Calculated properties

We ran r2SCAN on HSE06 geometries on a defect pair of substitutional chlorine on the oxygen site and an oxygen monovacancy in sapphire (aluminium oxide) (charge 0, spin 1/2, about C1 symmetry, nucleus: Al with 2 O at 1.85 to 1.93 Å and 1 Cl at 2.27 Å, with the most spin) and found that its ²⁷Al quadrupolar coupling constant is 14.6 MHz and its local spin population from Voronoi analysis is 0.282 electrons.

We ran PBEsol on HSE06 geometries on a vacancy of Al in wurtzite AlN (space group P63mc) (charge 0, spin 3/2, about C3v symmetry, nucleus: Al with 4 N at 1.87 to 1.89 Å, 1.88 Å from the atom with the most spin, mean of 3 alike) and found that its ²⁷Al quadrupolar coupling constant is 2.57 MHz and its local spin population from Voronoi analysis is 0.005 electrons.